{"formula": "Cs4Ag6S5", "sg": "P31m", "xc": "r2SCAN+rVV10", "shortest Ag–S distance [Å]": 2.36, "shortest Cs–S distance [Å]": 3.44}
{"formula": "Bi4AgRh3Ba2", "sg": "No. 115", "xc": "r2SCAN+rVV10", "spectral reflectance R(λ) at 450 nm [%]": 30, "spectral reflectance R(λ) at 550 nm [%]": 42, "spectral reflectance R(λ) at 633 nm [%]": 49, "spectral reflectance R(λ) at 650 nm [%]": 51}
{"formula": "UY3K3Se8", "sg": "No. 166", "xc": "HSE", "calculated minimum vertical gap between the valence and conduction bands [eV]": 2.62}
{"formula": "Sn4Ga2Ba", "sg": "No. 65", "xc": "r²SCAN", "average net Bader charge per Ba atom [e]": 1.28, "average net Bader charge per Ga atom [e]": -0.17, "average net Bader charge per Sn atom [e]": -0.24}
{"formula": "C12H16MoO6S4", "sg": "No. 2", "xc": "r2SCAN+rVV10", "average Bader volume of Mo [Å3]": 12.9, "average Bader volume of H [Å3]": 6.0, "average Bader volume of C [Å3]": 9.8, "average Bader volume of O [Å3]": 16.4, "average Bader volume of S [Å3]": 16.4}
{"formula": "Ti5Fe7O18", "sg": "No. 1", "xc": "r2SCAN+U", "effective density of states in the valence band at 300 K [cm⁻³]": 3.5e+20, "splitting between the top valence band and the next same-spin band [eV]": 0.00, "E_VBM − E_VBM(opposite spin) [eV]": 1.09}
{"formula": "Cu3Ni4Mn", "sg": "No. 13", "xc": "r²SCAN", "site-resolved magnetic moment (Mn) [μ_B]": 3.64}
{"formula": "MgRbAsS3", "sg": "No. 11", "xc": "r2SCAN+rVV10", "average Bader volume of Rb [Å3]": 27.7, "average Bader volume of As [Å3]": 17.3, "average Bader volume of Mg [Å3]": 6.1, "average Bader volume of S [Å3]": 33.3}